Formula & Space group & System & Theory & Remark & Result \\
\hline
HfBiCl & - & ultrathin sheet, biaxial strain ε_∥ = +1% & DFT-r2SCAN & - & DOS near E_F (about ±0.2 eV) 0.573 states/eV per atom; mean in-plane 2D stress (positive = tensile) 1.049 N/m \\
MoNbSe₄ & P6̄m2 & 8 GPa & GFN1-xTB (tight binding) & - & DOS near E_F (about ±0.2 eV) 0.764 states/eV per atom \\
Cd₃In₂ & P3̄m1 & - & revPBE & - & DOS near E_F (about ±0.2 eV) 0.402 states/eV per atom \\
NdRh₃C & Pm3̄m & -0.75% (001) biaxial strain & DFT-PBEsol & doubtful & DOS near E_F (about ±0.2 eV) 0.164 states/eV per atom \\